First-principles data

crystal; space group; theory; remark; result
GeSiAsP; P3m1; r²SCAN+rVV10 and r²SCAN; -; "highest electromechanical coupling k² in the thickness-shear mode 0.3 %; maximum effective transverse piezoelectric coefficient e31,f 0.21 C/m2; energy-harvesting figure of merit FOM_max 0.41 GPa"
C6H16Cl2N2O3; P21; r²SCAN+rVV10 and r²SCAN; signs depend on the cell's orientation; "piezoelectric coefficient e34 0.02 C/m2; piezoelectric coefficient e36 0.02 C/m2"
NH4Ni(HCO2)Cl2; C2/c; r²SCAN+U+rVV10; -; average volume per atom 11 Å3/atom
CrPS3Se; C2/m; r²SCAN+rVV10; -; "highest phonon frequency ω_max 615 cm⁻¹; frequency of the uppermost LO branch as q → 0 615 cm⁻¹; average phonon frequency 259 cm⁻¹; Debye temperature θD from the average phonon frequency 498 K; max. phononic bandgap width 113 cm⁻¹; vibrational zero-point energy 48.2 meV/atom"